Simulation summary

Crystal, Case, Functional, Remark, Electron affinity χ [eV]
VSe2H, "isolated sheet, two monolayers in the same orientation, selenium above vanadium", rVV10, -, 4.59
LuOBr, "sheet, two layers, parallel, Br over O", HISS+SOC, -, 2.80
Sc2Se3, "isolated sheet, parallel-stacked bilayer with Se directly above non-interfacial Se", WC, -, 4.95
Sb2S2Te, "isolated sheet, two monolayers in the same orientation, sulfur above tellurium", HSE06+D3, -, 4.74
LaFI2, "isolated sheet, bilayer, one layer rotated by 180°, I directly above F", LDA, -, 3.91
BSe, "sheet, two layers, parallel, Se over Se", HSE06+D3, -, 2.72
Sb2SSe2, "isolated sheet, two monolayers in the same orientation, selenium above sulfur", MGGAC, -, 4.72
CaTlSCl, "isolated sheet, two monolayers in the same orientation, thallium above chlorine", HSE06, doubtful, 6.06